| Crystal | Symmetry | Functional | Magnetic moment [μB/atom] |
|---|---|---|---|
| CsYbGaS3 | Cmcm | r²SCAN+rVV10 | 0.02 |
| IrKF₆ | R-3 | r2SCAN | 0.00 |